First-principles data

Calculations on RbCuHfS3 [Cmcm] with r2SCAN+rVV10 yield a formation energy of -1.49 eV/atom.

Calculations on BeAl3 [Pm-3m] with DFT (PBEsol) yield a formation energy of 0.16 eV/atom.

Calculations on VTaO4 [#65] with r2SCANh yield a formation energy of -3.00 eV/atom.

With r2SCAN+rVV10, we obtain for In5Te6 [#166] a formation energy of -0.40 eV/atom.

Calculations on InCd [#221] with DFT (PBEsol) yield a formation energy of 0.07 eV/atom.

With r2SCAN meta-GGA, we obtain for TlAg2Na [#51] a formation energy of -0.04 eV/atom.

With r2SCAN meta-GGA, we obtain for InPtZrLi [#216] a formation energy of -0.87 eV/atom.

With r2SCAN+rVV10, we obtain for LaIn5I8 [I-4] a formation energy of -0.84 eV/atom.

With DFT (PBEsol), we obtain for InMg2N [#164] a formation energy of -0.49 eV/atom.

With r2SCAN+rVV10, we obtain for calcium plumbate [#55] a formation energy of -2.43 eV/atom.

Calculations on C22H3 [P-1] (no spin) with r2SCAN+rVV10 yield a formation energy of 0.00 eV/atom.

With r2SCAN meta-GGA, we obtain for Zn2Pt4TaTi [#123] a formation energy of -0.74 eV/atom.